Relaxed structures from a DFT study of these cases:
- Ti on Al's site with added H near the interface of amorphous Al2O3 on amorphous InGaZnO4
- Ti on Al's site near the interface of amorphous Al2O3 on amorphous InGaZnO4

They can include metastable forms and reference structures, such as a clean host or a free molecule. Learned potentials proposed many of the starting structures, and made any amorphous part.

A periodic cell (Al51Ga20In20O158TiZn20, net moment 1 μB), relaxed in r2SCAN:
270
Lattice="11 0 0 0 11 0 0 0 25.6374" pbc="T T T"
O 7.568 9.494 0.201
O 0.269 9.926 0.23
Ga 8.28 3.773 0.315
In 2.555 3.952 0.504
O 5.681 7.195 0.632
Zn 6.95 0.268 0.681
Zn 3.537 0.546 0.673
In 9.401 9.093 1.048
Ga 5.676 5.309 1.069
O 8.949 5.35 1.089
In 3.555 7.522 1.078
O 1.373 7.73 1.123
O 5.841 3.237 1.161
In 10.938 6.149 1.174
O 3.823 5.395 1.302
O 3.078 2.202 1.645
O 9.069 2.677 1.597
Zn 10.975 2.899 1.648
O 3.327 9.823 1.592
O 0.394 0.974 1.735
Zn 1.449 9.648 1.844
O 0.929 4.477 2.175
O 5.817 0.297 2.337
O 8.784 10.618 2.435
O 9.646 7.553 2.528
Ga 5.781 2.129 2.564
O 6.375 5.555 2.849
Zn 8.437 5.826 2.962
Ga 10.359 0.3 3.086
O 4.267 7.702 3.085
Ga 2.832 2.022 3.446
Zn 8.85 2.882 3.508
O 0.397 9.734 3.508
In 4.248 9.88 3.496
O 1.043 6.712 3.708
O 7.146 2.108 3.816
O 4.584 2.688 3.891
Zn 4.975 4.7 3.974
Ga 1.32 4.871 3.986
Ga 10.729 7.982 3.978
In 7.36 10.923 4.106
O 2.893 0.364 4.19
O 9.379 4.555 4.243
O 1.607 3.007 4.347
Zn 2.859 7.119 4.29
In 6.016 7.32 4.276
O 6.013 9.386 4.446
O 10.093 1.471 4.479
O 3.195 5.188 4.586
O 7.927 6.877 4.953
Zn 1.584 10.182 5.077
O 2.949 8.832 5.151
O 8.759 10.045 5.429
Ga 5.739 2.433 5.486
O 6.179 4.247 5.522
Zn 0.149 2.935 5.67
O 10.649 8.117 5.784
O 6.592 0.892 5.931
O 0.854 4.909 5.933
In 8.304 4.985 5.955
O 5.063 6.824 6.123
In 2.809 4.086 6.43
In 9.764 0.52 6.452
In 8.637 8.22 6.535
O 4.173 2.369 6.601
Zn 0.268 6.534 6.775
O 0.803 10.728 6.779
O 9.767 2.612 7.046
In 3.874 8.282 6.953
Zn 2.787 0.923 7.09
O 1.54 2.515 7.185
Zn 5.69 5.382 7.327
O 4.166 10.386 7.343
O 9.365 6.32 7.397
O 1.728 7.674 7.652
In 6.362 10.815 7.658
O 7.45 4.406 7.782
O 7.055 8.814 7.781
Ga 0.795 9.282 7.964
O 8.453 0.405 8.128
O 4.046 4.53 8.105
In 8.108 2.544 8.49
O 6.096 1.848 8.645
Ga 4.438 2.69 8.551
In 0.246 3.043 8.77
O 10.141 9.045 8.793
Zn 8.489 5.57 9.045
O 3.35 1.165 9.119
O 4.228 8.287 9.06
O 6.037 6.097 9.242
Ga 3.892 10.182 9.258
O 1.975 9.767 9.386
O 9.446 3.851 9.647
Zn 2.264 7.578 9.599
In 6.379 8.133 9.64
O 10.926 1.2 9.722
O 5.714 10.349 9.874
O 1.682 3.887 10.02
In 9.378 10.868 9.965
Zn 1.666 0.553 10.08
Ga 4.712 5.26 10.202
O 4.583 3.392 10.392
O 0.518 6.911 10.447
O 8.354 7.067 10.387
Ga 10.024 7.933 10.374
Zn 6.136 1.278 10.544
O 8.088 1.485 10.576
O 3.237 6.352 10.73
Ga 2.926 3.014 11.164
O 9.83 9.447 11.467
In 9.193 2.878 11.607
In 1.205 5.285 11.586
O 2.26 1.4 11.695
O 3.509 9.299 11.734
Ga 4.309 7.429 11.916
O 5.442 5.839 11.962
O 6.032 8.383 12.009
Zn 7.48 6.198 12.051
O 5.209 1.11 12.192
Zn 5.197 10.218 12.209
O 0.018 3.407 12.324
O 8.11 4.439 12.43
O 2.775 4.199 12.564
O 10.178 0.823 12.834
Ga 0.919 1.515 12.906
Ga 2.454 9.103 13.244
Ga 10.565 9.91 13.153
O 0.705 8.358 13.336
Zn 4.357 4.839 13.376
O 0.37 5.621 13.542
O 3.384 7.364 13.479
Ga 5.856 1.87 13.678
O 7.725 2.037 13.787
O 8.094 7.228 13.782
Ga 6.673 8.372 13.839
O 1.401 10.739 13.753
O 5.771 3.665 13.916
Al 7.642 3.87 14.033
Al 0.029 3.977 14.105
O 6.287 10.133 14.105
O 0.947 2.477 14.405
Al 0.615 7.035 14.503
O 9.547 9.982 14.694
O 9.384 3.715 14.813
In 9.27 1.104 14.889
O 3.132 9.289 15.048
O 7.245 5.241 15.139
O 4.053 5.667 15.314
Al 3.624 7.514 15.302
O 5.688 7.561 15.31
O 5.267 1.391 15.407
Al 1.913 10.478 15.515
Ti 8.508 6.607 15.643
O 1.932 6.778 15.608
O 10.238 7.323 15.58
Al 6.178 10.899 15.698
O 3.028 3.397 15.856
Al 5.682 5.656 15.918
O 0.621 4.293 16.011
Al 2.401 5.063 16.044
Al 1.392 2.52 16.119
Al 9.869 9.035 16.177
O 7.796 0.311 16.282
O 2.219 0.977 16.296
O 0.548 9.671 16.337
Al 4.549 2.734 16.426
O 8.154 8.317 16.354
O 10.518 1.901 16.535
Al 9.789 3.623 16.649
O 5.506 9.735 16.818
O 5.635 4.095 16.873
O 8.927 5.225 17.045
Al 6.466 8.211 16.959
O 8.045 2.848 17.199
O 6.642 6.39 17.347
O 3.889 7.671 17.28
Al 7.281 4.399 17.52
Al 7.845 1.206 17.801
O 2.455 5.247 17.816
O 2.751 10.197 17.775
O 4.248 1.912 17.944
Al 4.174 9.306 17.873
Al 1.029 9.623 18.049
O 1.517 2.604 18.053
Al 2.611 1.05 18.159
Al 2.688 6.887 18.351
O 10.129 9.133 18.403
O 10.287 3.565 18.474
O 1.336 7.979 18.548
Al 10.842 1.822 18.611
O 6.445 0.549 18.654
Al 1.131 4.327 18.652
O 6.727 8.488 18.715
O 0.827 0.229 18.803
O 9.277 0.862 18.767
O 0.102 5.774 18.892
Al 7.206 6.777 19.146
Al 9.439 5.076 19.22
Al 10.672 7.465 19.245
O 7.491 4.775 19.265
O 8.937 6.869 19.331
Al 5.081 1.523 19.487
O 4.545 9.34 19.646
Al 9.46 10.322 19.608
Al 6.361 9.974 19.795
O 3.286 0.909 19.927
O 3.438 6.745 19.944
O 1.861 4.257 20.34
O 5.931 6.38 20.325
O 0.417 1.944 20.421
O 5.987 2.811 20.442
O 7.984 10.174 20.487
Al 0.964 0.226 20.689
Al 6.138 4.623 20.776
Al 4.839 7.763 20.752
O 2.043 9.765 20.826
O 5.541 0.358 20.881
O 9.756 4.723 20.937
O 0.089 7.508 20.976
O 10.44 10.365 21.034
Al 3.731 10.472 20.959
Al 2.932 5.483 21.066
Al 1.271 3.009 21.473
O 6.203 8.772 21.451
O 4.36 4.573 21.623
Al 6.588 1.665 21.822
Al 0.034 5.81 21.802
Al 1.643 8.196 21.763
O 3.6 8.269 21.999
O 1.802 6.304 22.145
Al 7.583 9.625 22.126
O 8.254 2.353 22.247
O 7.176 4.869 22.281
Al 8.862 4.211 22.392
O 0.982 0.493 22.501
O 2.669 2.476 22.497
O 0.417 3.996 22.632
Al 10.595 10.258 22.843
O 3.844 10.942 22.762
Al 4.124 3.381 22.918
O 6.965 0.107 22.99
O 9.055 9.094 22.972
O 5.593 2.411 23.117
O 9.762 5.965 23.072
Al 2.446 0.871 23.299
O 0.756 8.882 23.261
O 5.009 6.45 23.553
Al 4.129 7.92 23.63
Al 6.563 5.773 23.695
Al 5.332 10.84 23.742
Al 9.261 7.482 23.76
Al 8.706 1.748 23.872
O 9.993 0.546 24.166
O 9.302 3.564 24.197
O 7.56 7.183 24.177
O 5.345 9.133 24.24
Al 0.091 3.95 24.332
O 4.043 3.487 24.683
O 2.811 8.054 24.756
O 2.131 0.549 24.957
Al 5.701 2.655 25.016
Al 1.029 8.409 25.006
O 6.678 4.62 25.078
O 5.184 0.824 25.223
O 7.493 1.964 25.168
O 0.982 5.166 25.21
O 10.256 7.677 25.216
Al 6.545 8.238 25.196
O 0.568 2.588 25.341
Al 0.429 0.755 25.505

A periodic cell (Al51Ga20In20O158TiZn20, charge +1), relaxed in r2SCAN:
270
Lattice="11 0 0 0 11 0 0 0 25.6374" pbc="T T T"
O 7.579 9.492 0.218
O 0.286 9.922 0.242
Ga 8.305 3.76 0.323
In 2.577 3.94 0.51
Zn 6.952 0.263 0.683
Zn 3.561 0.535 0.671
O 5.706 7.193 0.665
In 9.414 9.092 1.05
Ga 5.692 5.302 1.086
O 8.968 5.335 1.113
In 3.576 7.51 1.082
O 1.393 7.723 1.142
O 5.853 3.227 1.183
In 10.953 6.144 1.177
O 3.839 5.384 1.324
O 9.09 2.661 1.612
O 3.344 9.819 1.61
O 0.416 0.967 1.749
O 3.099 2.187 1.66
Zn 10.993 2.892 1.652
Zn 1.465 9.645 1.848
O 0.94 4.47 2.19
O 5.828 0.286 2.359
O 9.642 7.55 2.534
O 8.794 10.602 2.461
Ga 5.788 2.119 2.585
O 6.375 5.542 2.881
Zn 8.439 5.817 2.969
Ga 10.368 0.298 3.091
O 4.27 7.685 3.103
Ga 2.832 2.001 3.453
Zn 8.85 2.864 3.51
O 0.404 9.726 3.51
In 4.254 9.868 3.511
O 1.022 6.693 3.737
O 7.15 2.093 3.842
O 4.583 2.669 3.917
Zn 4.97 4.678 3.987
Ga 1.325 4.849 3.995
Ga 10.722 7.985 3.975
In 7.353 10.91 4.114
O 2.902 0.352 4.219
O 9.36 4.538 4.259
Zn 2.841 7.106 4.268
In 5.997 7.297 4.309
O 1.614 2.987 4.363
O 10.095 1.45 4.498
O 6.012 9.364 4.465
O 3.196 5.178 4.611
O 7.907 6.859 4.974
Zn 1.579 10.17 5.077
O 2.933 8.808 5.151
Ga 5.712 2.414 5.518
O 8.728 10.043 5.466
O 6.159 4.224 5.557
Zn 0.132 2.911 5.673
O 10.623 8.128 5.78
O 6.549 0.866 5.944
O 0.851 4.882 5.935
In 8.267 4.952 5.953
O 5.068 6.8 6.18
In 2.789 4.06 6.442
In 9.73 0.519 6.483
In 8.615 8.204 6.54
O 4.152 2.371 6.649
Zn 0.275 6.53 6.718
O 0.771 10.717 6.762
O 9.723 2.602 7.04
In 3.833 8.253 6.956
Zn 2.766 0.9 7.096
O 1.516 2.487 7.183
O 9.393 6.289 7.347
O 4.133 10.354 7.33
Zn 5.687 5.361 7.4
O 1.681 7.677 7.633
In 6.34 10.781 7.666
O 7.443 4.417 7.813
O 7.024 8.767 7.781
Ga 0.74 9.283 7.944
O 8.412 0.381 8.148
O 4.001 4.537 8.144
In 8.071 2.517 8.527
Ga 4.385 2.649 8.612
O 6.059 1.841 8.681
In 0.233 2.987 8.787
O 10.084 9.059 8.782
Zn 8.668 5.479 8.984
O 3.309 1.094 9.117
O 4.183 8.255 9.055
Ga 3.862 10.153 9.25
O 5.925 6.021 9.405
O 1.93 9.716 9.376
O 10.913 1.08 9.583
O 9.443 3.765 9.645
Zn 2.127 7.624 9.607
In 6.297 8.105 9.635
O 5.701 10.31 9.821
O 1.639 3.9 9.998
In 9.336 10.855 10.022
Zn 1.63 0.488 10.107
Ga 4.409 5.229 10.128
O 8.248 6.987 10.214
Ga 9.876 7.885 10.285
O 4.432 3.363 10.41
O 0.38 6.909 10.412
Zn 6.117 1.188 10.562
O 8.057 1.451 10.581
O 3.05 6.394 10.732
Ga 2.779 3.002 11.222
Zn 7.081 5.774 11.416
O 9.535 9.309 11.468
In 1.104 5.327 11.602
O 2.142 1.373 11.692
In 9.209 2.763 11.71
O 3.448 9.305 11.771
O 5.205 5.781 11.939
Ga 4.186 7.423 11.942
O 5.955 8.322 11.988
O 5.202 1.112 12.213
O 10.925 3.666 12.272
O 8.033 4.421 12.282
Zn 5.087 10.213 12.373
O 2.693 4.216 12.576
O 10.113 1.002 12.764
Ga 0.926 1.241 13.043
Ga 9.814 8.998 13.293
Ga 2.35 9.138 13.293
Zn 4.27 4.784 13.419
O 0.583 8.338 13.424
O 3.234 7.367 13.495
Ga 5.899 1.947 13.646
O 0.464 5.669 13.649
O 7.758 2.121 13.73
Ga 6.741 8.342 13.74
O 8.466 7.696 13.758
O 5.809 3.747 13.945
O 1.634 10.771 13.888
Al 7.69 3.979 13.959
O 6.323 10.122 14.041
Al 0.057 4.004 14.055
O 0.954 2.491 14.34
Al 0.701 7.042 14.635
In 9.322 1.109 14.805
O 9.403 3.78 14.787
O 9.622 10.014 14.797
O 7.362 5.502 14.902
O 3.223 9.267 15.084
O 5.77 7.591 15.231
O 4.115 5.706 15.3
Al 3.67 7.529 15.306
O 5.301 1.407 15.352
Al 2.061 10.483 15.617
Al 6.217 10.91 15.63
O 2.006 6.808 15.744
O 10.329 7.361 15.726
O 3.086 3.424 15.807
Al 5.795 5.689 15.793
Ti 8.614 6.643 15.772
O 0.672 4.291 16.027
Al 1.425 2.538 16.071
Al 2.46 5.071 16.07
O 7.819 0.367 16.216
O 2.303 1.037 16.314
Al 9.957 9.095 16.326
Al 4.615 2.76 16.373
O 8.228 8.345 16.441
O 0.65 9.699 16.387
O 10.56 1.909 16.498
Al 9.835 3.614 16.626
O 5.76 4.119 16.736
O 5.572 9.761 16.785
Al 6.505 8.227 16.934
O 8.95 5.219 17.029
O 8.098 2.859 17.219
O 6.728 6.399 17.279
O 4.004 7.683 17.297
Al 7.313 4.386 17.556
O 2.838 10.235 17.742
Al 7.894 1.202 17.765
O 2.537 5.238 17.841
O 4.337 1.994 17.926
Al 4.258 9.329 17.867
Al 2.689 1.118 18.148
O 1.559 2.625 18.052
Al 1.135 9.645 18.084
Al 2.765 6.898 18.335
O 10.18 9.143 18.384
O 10.32 3.572 18.467
O 6.5 0.555 18.646
Al 10.893 1.831 18.599
Al 1.179 4.337 18.644
O 1.412 7.995 18.572
O 9.331 0.848 18.73
O 6.732 8.488 18.707
O 0.893 0.243 18.818
O 0.143 5.784 18.861
Al 7.247 6.792 19.139
Al 9.49 5.082 19.229
Al 10.733 7.469 19.236
O 7.527 4.802 19.27
O 8.984 6.881 19.306
Al 5.154 1.556 19.47
Al 9.502 10.326 19.602
O 4.584 9.372 19.651
Al 6.402 9.989 19.794
O 3.371 0.952 19.894
O 3.483 6.757 19.947
O 1.882 4.277 20.349
O 5.976 6.399 20.33
O 0.447 1.955 20.425
O 6.038 2.841 20.447
O 8.028 10.165 20.481
Al 0.987 0.239 20.698
Al 6.167 4.648 20.8
Al 4.872 7.782 20.75
O 2.098 9.8 20.832
O 5.6 0.387 20.879
O 9.795 4.742 20.942
Al 3.784 10.524 20.941
O 0.136 7.516 20.969
O 10.476 10.358 21.032
Al 2.965 5.5 21.068
Al 1.296 3.025 21.476
O 6.23 8.793 21.459
O 4.392 4.589 21.637
Al 6.624 1.689 21.827
Al 0.073 5.825 21.813
Al 1.69 8.209 21.763
O 3.629 8.256 22.01
Al 7.618 9.636 22.126
O 1.835 6.31 22.158
O 8.291 2.366 22.258
O 7.213 4.88 22.3
Al 8.905 4.223 22.402
O 1.003 0.499 22.511
O 2.693 2.482 22.501
O 0.432 3.995 22.644
Al 10.625 10.257 22.847
O 3.883 10.961 22.754
Al 4.149 3.387 22.925
O 7.006 0.118 23.001
O 9.084 9.097 22.979
O 5.625 2.424 23.126
O 9.794 5.973 23.079
Al 2.474 0.873 23.3
O 0.788 8.884 23.267
O 5.04 6.45 23.601
Al 4.152 7.917 23.64
Al 6.594 5.77 23.718
Al 5.366 10.84 23.74
Al 9.284 7.485 23.767
Al 8.726 1.743 23.88
O 10.019 0.546 24.179
O 9.329 3.566 24.221
O 7.59 7.18 24.203
Al 0.118 3.943 24.344
O 5.364 9.135 24.253
O 4.064 3.481 24.694
O 2.834 8.053 24.772
O 2.155 0.538 24.959
Al 5.724 2.658 25.026
Al 1.052 8.406 25.012
O 6.699 4.614 25.104
O 5.21 0.821 25.23
O 7.515 1.966 25.182
O 1.005 5.16 25.227
O 10.279 7.676 25.228
Al 6.559 8.232 25.209
O 0.603 2.584 25.357
Al 0.453 0.75 25.507

A periodic cell (Al51Ga20In20O158TiZn20, charge +1), relaxed in r2SCAN:
270
Lattice="11 0 0 0 11 0 0 0 25.6374" pbc="T T T"
O 7.562 9.487 0.221
O 0.263 9.922 0.246
Ga 8.283 3.762 0.318
In 2.56 3.948 0.507
Zn 6.927 0.259 0.666
Zn 3.529 0.541 0.666
O 5.685 7.195 0.654
Ga 5.679 5.308 1.073
O 8.953 5.336 1.104
In 3.557 7.515 1.08
O 1.374 7.724 1.136
In 9.397 9.087 1.054
O 5.843 3.233 1.171
In 10.938 6.144 1.17
O 3.826 5.388 1.322
O 9.07 2.667 1.608
Zn 10.976 2.896 1.645
O 3.328 9.824 1.603
O 0.401 0.973 1.746
O 3.079 2.196 1.651
Zn 1.451 9.643 1.847
O 0.922 4.474 2.192
O 5.825 0.287 2.352
O 9.646 7.546 2.541
O 8.795 10.599 2.465
Ga 5.788 2.119 2.567
O 6.378 5.556 2.863
Zn 8.441 5.816 2.965
Ga 10.369 0.296 3.092
O 4.273 7.702 3.092
Ga 2.839 2.013 3.448
Zn 8.849 2.876 3.509
O 0.406 9.729 3.519
In 4.256 9.879 3.497
O 1.047 6.708 3.732
O 7.148 2.098 3.828
O 4.591 2.68 3.896
Zn 4.977 4.689 3.97
Ga 1.329 4.867 3.991
Ga 10.734 7.98 3.981
In 7.366 10.912 4.11
O 2.904 0.361 4.205
O 9.367 4.544 4.263
Zn 2.865 7.117 4.289
In 6.018 7.316 4.276
O 1.63 3.004 4.368
O 10.103 1.462 4.493
O 6.014 9.382 4.464
O 3.203 5.185 4.592
O 7.922 6.877 4.971
Zn 1.592 10.177 5.077
O 2.953 8.826 5.159
Ga 5.749 2.422 5.485
O 6.179 4.239 5.529
O 8.756 10.039 5.451
Zn 0.151 2.925 5.67
O 10.645 8.109 5.788
O 6.615 0.889 5.945
O 0.858 4.894 5.942
In 8.291 4.985 5.963
O 5.071 6.822 6.127
In 2.813 4.053 6.412
In 9.765 0.514 6.459
In 8.644 8.212 6.548
O 4.184 2.345 6.6
Zn 0.271 6.525 6.765
O 0.797 10.714 6.774
In 3.881 8.276 6.952
Zn 2.802 0.913 7.095
O 9.774 2.597 7.055
O 1.544 2.494 7.186
Zn 5.681 5.371 7.333
O 4.173 10.377 7.339
O 9.368 6.308 7.401
O 1.73 7.669 7.647
In 6.372 10.803 7.662
O 7.454 4.397 7.789
O 7.067 8.801 7.793
Ga 0.8 9.276 7.962
O 8.463 0.393 8.136
O 4.039 4.513 8.078
In 8.115 2.535 8.499
Ga 4.448 2.688 8.551
O 6.107 1.846 8.65
In 0.253 3.028 8.773
O 10.145 9.04 8.785
O 3.37 1.151 9.121
Zn 8.496 5.556 9.054
O 4.233 8.28 9.054
O 6.03 6.089 9.241
Ga 3.904 10.172 9.257
O 1.983 9.758 9.376
O 9.453 3.832 9.649
Zn 2.265 7.566 9.591
In 6.374 8.122 9.649
O 10.954 1.169 9.682
O 5.739 10.336 9.838
O 1.681 3.889 10.01
In 9.397 10.868 9.968
Zn 1.689 0.539 10.088
Ga 4.724 5.262 10.233
O 4.579 3.399 10.382
O 0.511 6.902 10.431
O 8.352 7.068 10.374
Ga 10.023 7.928 10.368
Zn 6.149 1.249 10.54
O 8.1 1.471 10.57
O 3.241 6.358 10.728
Ga 2.925 3.022 11.16
O 9.82 9.444 11.455
In 9.187 2.858 11.632
In 1.19 5.28 11.585
O 2.262 1.407 11.691
O 3.506 9.314 11.728
Ga 4.306 7.438 11.917
O 5.444 5.849 11.97
O 6.029 8.393 11.987
Zn 7.49 6.21 12.072
O 5.213 1.109 12.178
O 0.016 3.414 12.315
Zn 5.177 10.222 12.26
O 8.105 4.44 12.409
O 2.776 4.212 12.552
O 10.18 0.825 12.805
Ga 0.924 1.51 12.909
Ga 10.559 9.914 13.15
Ga 2.446 9.108 13.241
O 0.696 8.362 13.319
Zn 4.347 4.846 13.392
O 0.36 5.627 13.532
O 3.378 7.375 13.473
Ga 5.857 1.877 13.665
O 1.396 10.742 13.749
O 7.731 2.042 13.751
O 8.101 7.25 13.757
Ga 6.676 8.376 13.836
O 5.771 3.669 13.898
Al 7.637 3.88 14.018
Al 0.024 3.983 14.104
O 6.27 10.135 14.096
O 0.941 2.481 14.398
Al 0.607 7.042 14.495
O 9.542 9.995 14.686
O 9.375 3.712 14.802
In 9.264 1.115 14.887
O 3.13 9.297 15.038
O 7.238 5.267 15.102
O 4.051 5.675 15.307
Al 3.621 7.523 15.301
O 5.684 7.571 15.301
O 5.261 1.399 15.39
Al 1.914 10.482 15.521
O 1.927 6.785 15.595
O 10.229 7.331 15.569
Ti 8.503 6.607 15.65
Al 6.166 10.905 15.694
O 3.023 3.407 15.846
Al 5.683 5.666 15.909
O 0.613 4.299 15.996
Al 2.393 5.071 16.04
Al 1.388 2.527 16.115
Al 9.863 9.042 16.171
O 7.785 0.322 16.27
O 2.219 0.987 16.289
O 8.148 8.325 16.345
O 0.543 9.675 16.33
Al 4.544 2.741 16.418
O 10.514 1.906 16.526
Al 9.783 3.624 16.645
O 5.5 9.74 16.815
O 5.64 4.1 16.855
O 8.918 5.229 17.023
Al 6.462 8.219 16.957
O 8.043 2.851 17.195
O 6.646 6.395 17.336
O 3.884 7.676 17.275
Al 7.275 4.397 17.526
Al 7.841 1.208 17.797
O 2.447 5.253 17.811
O 2.744 10.201 17.76
O 4.249 1.92 17.936
Al 4.168 9.31 17.872
O 1.511 2.61 18.047
Al 1.022 9.626 18.044
Al 2.608 1.056 18.154
Al 2.686 6.891 18.352
O 10.126 9.135 18.398
O 10.279 3.571 18.47
O 1.333 7.983 18.548
Al 10.838 1.826 18.613
O 6.442 0.552 18.652
Al 1.13 4.33 18.657
O 6.722 8.491 18.714
O 0.826 0.232 18.801
O 9.275 0.862 18.76
O 0.1 5.775 18.898
Al 7.204 6.781 19.146
Al 9.439 5.077 19.234
Al 10.671 7.468 19.247
O 7.492 4.779 19.264
O 8.936 6.87 19.329
Al 5.08 1.53 19.483
O 4.54 9.345 19.645
Al 9.456 10.322 19.605
Al 6.358 9.979 19.795
O 3.288 0.916 19.919
O 3.436 6.745 19.943
O 1.863 4.256 20.342
O 5.93 6.383 20.327
O 0.415 1.946 20.42
O 5.984 2.818 20.445
O 7.981 10.175 20.486
Al 0.959 0.226 20.689
Al 6.133 4.629 20.785
Al 4.834 7.767 20.75
O 2.045 9.771 20.833
O 5.539 0.364 20.881
O 9.754 4.724 20.946
O 0.087 7.51 20.98
O 10.436 10.362 21.032
Al 3.731 10.483 20.954
Al 2.93 5.486 21.069
Al 1.271 3.009 21.475
O 6.196 8.777 21.454
O 4.359 4.581 21.635
Al 6.585 1.67 21.822
Al 0.032 5.812 21.808
Al 1.642 8.196 21.765
O 3.597 8.256 22.005
Al 7.581 9.626 22.125
O 1.798 6.302 22.15
O 8.252 2.354 22.253
O 7.175 4.87 22.29
Al 8.861 4.209 22.399
O 0.974 0.495 22.502
O 2.667 2.474 22.503
O 0.414 3.991 22.637
Al 10.592 10.255 22.842
O 3.842 10.941 22.762
Al 4.121 3.381 22.923
O 6.966 0.108 22.995
O 9.051 9.093 22.976
O 5.592 2.411 23.124
O 9.764 5.963 23.083
Al 2.44 0.866 23.298
O 0.753 8.882 23.269
O 5.01 6.449 23.589
Al 4.126 7.919 23.636
Al 6.565 5.771 23.704
Al 5.33 10.838 23.739
Al 9.261 7.482 23.764
Al 8.7 1.739 23.874
O 9.99 0.541 24.176
O 9.301 3.558 24.21
O 7.562 7.18 24.19
O 5.342 9.133 24.249
Al 0.091 3.943 24.335
O 4.044 3.485 24.691
O 2.81 8.056 24.768
O 2.124 0.538 24.957
Al 5.701 2.655 25.019
Al 1.027 8.409 25.011
O 6.681 4.618 25.092
O 5.182 0.819 25.228
O 7.49 1.961 25.177
O 0.985 5.156 25.221
O 10.254 7.674 25.227
Al 6.54 8.233 25.202
O 0.57 2.583 25.35
Al 0.424 0.75 25.506
